Calculated properties

When LiMgSeH [R-3m, rhombohedral] is calculated with PET-OMat-S (machine-learned potential), the bulk modulus K is 28 GPa.